Simulation summary

Within PBEsol ΔSCF on r2SCAN+rVV10 geometries, a surface Ti atom (bonded to 5 N, and to Cl of the adsorbate; 0.1 Å below the adsorbate-free surface's top heavy atom; one of 4 alike) beside intact adsorbed HfCl4 on clean TiN(100) (adsorbate coverage of 0.86 per nm²) (remark: its lab check passed, but had no case like this) is found to have a binding energy offset of the titanium 2p3/2 photoemission peak from the substrate's own peak of 0.03 eV.
Within PBEsol ΔSCF on r2SCAN+rVV10 geometries, a surface Ti atom (bonded to 8 Si, and to Cl of the adsorbate; 0.1 Å above the adsorbate-free surface's top heavy atom; one of 2 alike) beside reacted SiH2Cl2 (split into SiH2 (on Si and Ti) and 2 × Cl (on Ti)) on clean (001)-oriented C54 TiSi$_{2}$ surface (adsorbate coverage of 0.64 per nm²) (remark: its lab check passed, but had no case like this; the thin slab distorts; the surface is metastable, as it has a lower form; other products may be lower) is found to have a binding energy offset of the titanium 2p3/2 photoemission peak from the substrate's own peak of 0.81 eV.